crystal	case	functional	remark	result
In_P point defect near the Al2O3/In-terminated InP(001) heterointerface	1.1 Å into the InP from interface 2, the lower cation-terminated (001) face of InP against Al2O3, at a site bonded to 4 In	HSE06	one site in one model; this method missed its lab check	A_iso(115In) of the atom with the highest spin population, q = +1 3062.0 MHz
interstitial indium near the interface between amorphous Al2O3 and the underlying amorphous InGa3Zn2O8	2.8 Å into the amorphous InGa3Zn2O8 from interface 1, bonded to 6 O at charge +3, bonded to 1 Ga + 3 O at charge +1	HSE06	one site in one model; this method missed its lab check	A_iso(115In) of the atom with the highest spin population, q = +2 6118.8 MHz